Simulation summary

Calculations on Ru growth on Ru(0001) by thermal ALD with an EBBDRu/O2/NH3 pulse sequence (doses: 10 Pa for 2 s then 100 Pa for 10 s then 100 Pa for 10 s, with 5 s purges, PhEt: ethylbenzene) with a mean-field microkinetic model on rev-vdW-DF2 (worse than guessing on published processes) (remark: this model missed its lab check; the precursor already loosens a ligand as it lands; the model has no sink for the precursor's carbon, so any that stays limits growth; self-limited growth) yield a net Ru loading per cycle at T = 400 °C of 2.9 atoms/nm².